Simulation summary

zinc-blende carborundum, Cd(Si) center; DFT-HSE06; transition level above valence band (+1/0) 0.59 eV; transition level below conduction band (+1/0) 1.63 eV; transition level above valence band (0/-1) 1.02 eV; transition level below conduction band (0/-1) 1.21 eV; transition level above valence band (-1/-2) 1.48 eV; transition level below conduction band (-1/-2) 0.75 eV